Simulation summary

Calculations on CaWO4 (I41/a, tetragonal) with r2SCAN meta-GGA yield a formation energy of -2.9 eV/atom. In experiments on it, the formation enthalpy is -2.8418 eV/atom (single crystal, 298 K).
Calculations on Zr3TiN (P21/m) with r2SCAN meta-GGA yield a formation energy of -0.7 eV/atom.
With r2SCAN meta-GGA, we obtain for Y2CuAl3 (R-3m, rhombohedral) a formation energy of -0.5 eV/atom.
With r2SCAN meta-GGA, we obtain for La8Ge5Te (I-4, tetragonal) a formation energy of -1.1 eV/atom.